[HSE06] DyPaO4 (P4/mmm, No. 123): highest principal lattice thermal conductivity at room temperature from the Peierls–Boltzmann equation with the HSE06 hybrid functional = 11.04 W/m-K
[HSE06] AgCuCdSiSe4 (I-4, No. 82), temperature: 300: highest principal lattice thermal conductivity at room temperature from the Peierls–Boltzmann equation with the HSE06 hybrid functional = 1.63 W/m-K, directionally averaged lattice thermal conductivity κ_L of the isotopically pure crystal at room temperature from the HSE06 phonon BTE = 1.55 W/m-K, proportion of heat-carrying phonon scattering due to 4-phonon interactions at room temperature (Peierls-Boltzmann equation, HSE06 hybrid functional) = 19.1 %, thermal-conductivity-weighted median phonon mean free path at room temperature from HSE06 BTE calculations = 73.6 nm, 300 K lattice thermal conductivity (LTC) along a from the Peierls–Boltzmann equation using HSE06 = 1.63 W/m-K, HSE06-BTE κ_l ∥ b at room temperature = 1.63 W/m-K
[HSE06] MgGeAs2 (I-42d): highest principal lattice thermal conductivity at room temperature from the Peierls–Boltzmann equation with the HSE06 hybrid functional = 17.21 W/m-K
[HSE06] Cu2CdSiSe3S (Pmn2_1, No. 31), temperature: 300: highest principal lattice thermal conductivity at room temperature from the Peierls–Boltzmann equation with the HSE06 hybrid functional = 3.24 W/m-K, directionally averaged lattice thermal conductivity κ_L of the isotopically pure crystal at room temperature from the HSE06 phonon BTE = 2.99 W/m-K, proportion of heat-carrying phonon scattering due to 4-phonon interactions at room temperature (Peierls-Boltzmann equation, HSE06 hybrid functional) = 13.3 %, thermal-conductivity-weighted median phonon mean free path at room temperature from HSE06 BTE calculations = 120.3 nm, 300 K lattice thermal conductivity (LTC) along a from the Peierls–Boltzmann equation using HSE06 = 3.18 W/m-K, HSE06-BTE κ_l ∥ b at room temperature = 2.47 W/m-K